Simulation summary

Si3N4 (amorphous), reaction Si-N + NH3 → Si-NH2 + H-N of one molecule with one Si-N bond, one bond selected for low TS and product energies, r = 1.65 Å, CN(attacked Si) = 4 N, CN(leaving N) = 3 Si, angles to the bond at the leaving atom 118° and 132° by r2SCAN on r2SCAN+rVV10 geometries (remark: barely checked against measurements; a learned potential made the glass; probably about 0.2 eV too low, to judge by coupled cluster on molecules; the attacked bond doesn't fully break) => transition-state energy relative to the gas-phase molecule and pristine glass 0.93 eV, E_a (from the molecule's lowest state next to the bond) 1.32 eV
amorphous SiO2 with 4.1 OH per nm², reaction O-H* + Ru(tmm)(CO)3 → O-Ru(CO)3(tmm·H)* (Ru(tmm)(CO)3 = tricarbonyl(trimethylenemethane)ruthenium) at a full inhibitor layer of butyltrihydroxysilane (bound by Si(nBu)(OH)3 + H* → SiC4H11O2* + H2O; 2.8 per nm²), 1.45 nm² cell by optB88-vdW//r2SCAN+rVV10 (remark: not checked against measurements; from a constrained structure, not a true saddle; one patch of a glass that a learned potential made; the slab has a lower form; the true top may be higher) => TS energy relative to separated reactants -0.13 eV, energy barrier with respect to the adsorbed state 0.78 eV, shift of the transition-state energy by the inhibitor, inhibited less uninhibited surface, each at its best site -0.03 eV